| compound | case | theory | bond length Cl-Ti [Å] | height above the adsorbate-free surface's top heavy atom [Å] |
|---|---|---|---|---|
| NH₂/H-terminated AlN(101̄0) (one NH₂ on each top-layer Al, one H on each top-layer N) | Cl atom (bonded to Ti; one of 4 alike) of intact adsorbed TiCl4, adsorbed at a surface density of 1.08 × 10¹⁴ per cm² | r²SCAN+rVV10 | 2.24 | 3.1 |